Calculated properties

[r2SCAN+D3(BJ)] ilmenite-type NbLiO3 (R-3), ε_biax = +1.2% in the (0001) plane: energy relative to the unstrained cell = 3.160 meV/atom, mean in-plane stress, positive in tension = 3.868 GPa
[MACE-MPA-0+D3(BJ) (machine-learned potential)] Li9P2N (R-3m), (10-10)-plane biaxial strain: +3%, cell clamped out of plane: energy relative to the unstrained cell = 8.644 meV/atom, mean in-plane stress, positive in tension = 2.689 GPa
[PET-OMAD-S (machine-learned potential)] NbTaN2 (Pm), ε_biax = -1% in the (001) plane: energy relative to the unstrained cell = 4.574 meV/atom, mean in-plane stress, positive in tension = -6.964 GPa
[MACE-MPA-0 (machine-learned potential)] Zn2EuCSe (P3m1), ε_biax = -2% in the (0001) plane: energy relative to the unstrained cell = 5.669 meV/atom, mean in-plane stress, positive in tension = -2.611 GPa
[MACE-MPA-0 (machine-learned potential)] Bi2AgCoY2 (R3m), ε_biax = +2% in the (0001) plane: energy relative to the unstrained cell = 5.914 meV/atom, mean in-plane stress, positive in tension = 1.814 GPa
[DFT (LDA)] zinc-blende GaSb (F-43m), +1% uniaxial strain along [110]: energy relative to the unstrained cell = 0.622 meV/atom, uniaxial stress, positive in tension = 0.694 GPa
[DFT-PBE] Zn2TeSe (P-4m2), ε_biax = -0.5% in the (100) plane: energy relative to the unstrained cell = 0.412 meV/atom, mean in-plane stress, positive in tension = -0.493 GPa
[CHGNet 0.3.0 (machine-learned potential)] MgSrF4 (Cmc2_1), ε_biax = -1% in the (001) plane: energy relative to the unstrained cell = 0.736 meV/atom, mean in-plane stress, positive in tension = -0.919 GPa
[Vashishta (force field)] moganite (SiO2), ε_[001] = +1%, uniaxial: energy relative to the unstrained cell = 0.229 meV/atom, uniaxial stress, positive in tension = 0.553 GPa
[DFT-PBE] CrLa2O6 (I-42m), ε_biax = -1.5% in the (001) plane: energy relative to the unstrained cell = 3.072 meV/atom, mean in-plane stress, positive in tension = -1.909 GPa
[DFT-PBEsol] SnSiGe2 (Cm), (100)-plane biaxial strain: -3%, cell clamped out of plane: energy relative to the unstrained cell = 24.37 meV/atom, mean in-plane stress, positive in tension = -5.374 GPa
[Stillinger-Weber (force field)] wurtzite ZnSe (P63mc), -0.75% biaxial strain in the (0001) plane: energy relative to the unstrained cell = 0.877 meV/atom, mean in-plane stress, positive in tension = -0.823 GPa
[MACE-MPA-0 (machine-learned potential)] stannite SnMnCu2S4 (I-42m), ε_biax = -0.75% in the (001) plane: energy relative to the unstrained cell = 0.458 meV/atom, mean in-plane stress, positive in tension = -0.476 GPa
[PET-OMat-S+D3(BJ) (machine-learned potential)] GaBP2 (R3m), ε_biax = -4.5% in the (0001) plane: energy relative to the unstrained cell = 43.67 meV/atom, mean in-plane stress, positive in tension = -10.06 GPa
[DFT-r2SCAN] BN, sheet, -1% biaxial strain in its plane: energy relative to the unstrained cell = 6.655 meV/atom, mean in-plane stress, positive in tension = -3.878 N/m
[PET-OMat-S (machine-learned potential)] Ge5SiN8 (Pm), -3.6% biaxial strain in the (001) plane, other dimensions held: energy relative to the unstrained cell = 46.61 meV/atom, mean in-plane stress, positive in tension = -17.98 GPa
[rigid-ion Morse (force field)] MgZn3O4 (P-43m), +3% uniaxial strain along [001]: energy relative to the unstrained cell = 1.541 meV/atom, uniaxial stress, positive in tension = 1.514 GPa
[PET-MAD-S 1.6 (machine-learned potential)] elpasolite (AlNaK2F6), (111)-plane biaxial strain: +2%, cell clamped out of plane: energy relative to the unstrained cell = 3.844 meV/atom, mean in-plane stress, positive in tension = 2.231 GPa
[MACE-MPA-0 (machine-learned potential)] V2Ti3Ge3 (P6_3/mcm), ε_[0001] = +0.8%, uniaxial: energy relative to the unstrained cell = 0.905 meV/atom, uniaxial stress, positive in tension = 2.381 GPa
[DFT-PBE] BiSbS3, sheet, +0.8% biaxial strain in its plane: energy relative to the unstrained cell = 0.958 meV/atom, mean in-plane stress, positive in tension = 0.747 N/m
[DFT-PBE] PtSr2O2S2 (Imm2), uniaxial ε_[001] = +1%, ε⊥ = 0: energy relative to the unstrained cell = 0.863 meV/atom, uniaxial stress, positive in tension = 1.608 GPa
[PET-OMAD-S (machine-learned potential)] GeSe, free-standing 2D crystal, under an in-plane biaxial strain of +1.5%: energy relative to the unstrained cell = 3.465 meV/atom, mean in-plane stress, positive in tension = 0.880 N/m
[DFT (LDA)] SnSrAu2O4 (P-3m1), ε_biax = +3.6% in the (10-10) plane: energy relative to the unstrained cell = 18.94 meV/atom, mean in-plane stress, positive in tension = 5.107 GPa
[SevenNet-l3i5 (machine-learned potential)] FeS, free-standing 2D crystal, in-plane uniaxial ε = -0.75%, ⊥ shortest lattice translation: energy relative to the unstrained cell = 0.386 meV/atom, uniaxial stress, positive in tension = -0.514 N/m